Simulation summary

gas-phase dissociation PhEt → C8H9 (SMILES C[CH]c1ccccc1) + H, parent molecule: ethylbenzene; B2GP-PLYP-D3(BJ)//ωB97X-D3(BJ) (remark: not checked against measurements; spin-contaminated); 0 K bond dissociation energy: 3.76 eV
gas-phase dissociation Ir(MeCp)(C2H4)2 → Ir(C2H4)2 + MeCp; B2GP-PLYP-D3(BJ)//ωB97X-D3(BJ) (remark: not checked against measurements); 0 K bond dissociation energy: 4.05 eV
gas-phase dissociation TiCl3(OPh) → TiCl2(OPh) + Cl; ωB97M-V//ωB97X-D3(BJ) (remark: not checked against measurements); 0 K bond dissociation energy: 3.75 eV
gas-phase dissociation SiH3(OSiMe3) → SiH2(OSiMe3) + H; r2SCAN-D4//ωB97X-D3(BJ) (remark: not checked against measurements); 0 K bond dissociation energy: 3.74 eV
unimolecular gas-phase decomposition of BF(OH)2 to BF(OH) + OH; r2SCAN-D4//ωB97X-D3(BJ) (remark: not checked against measurements); 0 K bond dissociation energy: 6.08 eV
gas-phase dissociation SiH2(OSiMe3) → SiH(OSiMe3) + H; PBE0-D3(BJ)//ωB97X-D3(BJ) (remark: not checked against measurements); 0 K bond dissociation energy: 2.51 eV
the gas-phase dissociation ZnH(SiH3) → Zn(SiH3) + H; ωB97M-V//ωB97X-D3(BJ) (remark: not checked against measurements); 0 K bond dissociation energy: 3.26 eV
SiBrI3 → SiI3 + Br (gas phase); PBE0-D3(BJ)//ωB97X-D3(BJ) (remark: not checked against measurements); 0 K bond dissociation energy: 3.50 eV